We ran transition-state theory on r2SCAN+rVV10 on the reaction Mo(CO)3(cht·H)* + H2 → MoH(CO)3* + cht·H2 on methylated amorphous SiO2 (a model of SiOCH), with 2.8 Si-CH3 and 1.4 OH per nm², carrying the product of O-H* + Mo(cht)(CO)3 → O-Mo(CO)3(cht·H)* (surface cell area 1.45 nm², p = 10 Pa) (remark: not checked against measurements; a higher saddle may lie on the way; one patch of a glass that a learned potential made; the precursor's own reaction is doubtful; the slab may have a lower form; with estimated vibrations) and found that its k_B T² d ln k/dT for the reaction from the adsorbed state at 250 °C is 0.99 eV, its log10 of the attempt frequency for reaction from the adsorbed state in s⁻¹ at 250 °C is 10.0, its log10[k(250 °C)/s⁻¹] for the adsorbed precursor state reacting is 0.5, its log10 of the reverse rate constant in s⁻¹ at 250 °C is 3.0 and its log10 of the reaction probability at 250 °C is -12.6.
When the reaction [C4H9S]* + HfCpCl3 → Cl* + [C4H9S]Hf(C5H5)Cl2 (HfCpCl3 = trichloro(cyclopentadienyl)hafnium) at a full inhibitor layer of butanethiol (bound by BuSH → C4H9S* + ½ H2; 6.1 per nm²) on bare tungsten(110) (1.48 nm² supercell) is calculated with optB88-vdW//r2SCAN+rVV10 (remark: not checked against measurements; an inhibitor lifts off the surface, over an unknown barrier; includes a rearrangement of the surface; the top may be a constrained point on the way into the layer), the apparent activation energy relative to the separated reactants is 2.17 eV.
We ran transition-state theory on HSE06-D3(BJ)//r2SCAN+rVV10 on the reaction F* + HfCl4 → Cl* + HfFCl3 on amorphous HfO2 surface with 6.7 F atoms per nm² (surface cell area 1.19 nm², p = 10 Pa) (remark: not checked against measurements; one patch of a glass that a learned potential made; the slab has a lower form) and found that its Arrhenius desorption energy E_des of the gaseous product, T = 250 °C is 1.83 eV and its log10 of the desorption rate constant of the gaseous product in s⁻¹ at 250 °C is 0.6.
When the reaction MoCl5 → MoCl4* + Cl* at a full inhibitor layer of (dimethylamino)trimethylsilane (bound by SiMe3(NMe2) → SiC5H14N* + ½ H2; 1.9 per nm²) on bare Cu(110) (1.08 nm² cell, gas at 10 Pa) is calculated with transition-state theory on rev-vdW-DF2//r2SCAN+rVV10 (remark: not checked against measurements; an unconfirmed saddle; the inhibitors move aside, over an unknown barrier; the product can fall back, so it assumes a further step that takes 1 s; with estimated vibrations), the log10 of the net rate per site in s⁻¹ at 250 °C, ignoring competing reactions is 2.7, the log10 of the net rate per site in s⁻¹ at 400 °C, ignoring competing reactions is 2.3 and the log10 of the net rate per site in s⁻¹ at 550 °C, ignoring competing reactions is 2.0.
We ran transition-state theory on rev-vdW-DF2//r2SCAN+rVV10 on tetrakis(tert-butoxo)hafnium adsorbed on TiN (100), bare (surface cell area 1.78 nm², p = 10 Pa) (remark: not checked against measurements) and found that its log10 of the equilibrium fractional coverage of the molecular (non-dissociated) precursor state at 250 °C, ignoring its reactions is 0.0.
We ran RPBE//r2SCAN+rVV10 on the reaction Cu(dmap)2 → C10H23CuN2O2* + H* (by C-H scission; Cu(dmap)2 = bis(1-dimethylamino-2-propoxo)copper) on bare ruthenium(0001) (1.57 nm² supercell) (remark: not checked against measurements; other bonds change too) and found that its reaction energy to the adsorbed products, relative to the separated reactants is -1.06 eV.